Simulation summary

compound & symmetry & method & remark & net magnetization [μB/atom] \\
\hline
Ba$_{3}$Ti$_{3}$O$_{6}$(BO$_{3}$)$_{2}$ & P$\bar{6}$2m & r2SCAN & - & 0.00 \\
InGa$_{2}$AlO$_{6}$ & P$\bar{1}$ & r2SCAN & - & 0.00 \\
MgPt$_{5}$Be$_{4}$ & P4/mmm & r2SCAN & - & 0.00 \\
LuCuS$_{2}$ & P3m1 & r2SCANh & - & 0.00 \\
Ni3Cd2In & P6/mmm & r2SCAN & - & 0.00 \\
Ni6ZnSn & Fm-3m & r2SCAN & - & 0.23 \\
SrP$_{2}$ & P2$_{1}$/c & r2SCAN & - & 0.00 \\
ThOSe & P4/nmm & r2SCAN & - & 0.00 \\
HoCoSn & Pnma & r2SCAN & 4f moments left out & 0.00 \\
Mg$_{2}$ZnO$_{3}$ & Immm & HSE06 & - & 0.00 \\
AgSbSe2 & R-3m & r2SCAN+rVV10 & - & 0.00 \\
HfTaN$_{2}$ & Pbcm & r2SCAN & - & 0.00 \\
La$_{5}$B$_{2}$N$_{6}$ & C2/m & r2SCAN+rVV10 & - & 0.00 \\
ThGeO$_{4}$ & I4$_{1}$/amd & r2SCAN+rVV10 & - & 0.00 \\
InSbTe$_{3}$ & P2/m & r2SCAN+rVV10 & - & 0.00 \\
BaSrLuBiO$_{6}$ & F$\bar{4}$3m & r2SCAN & - & 0.00 \\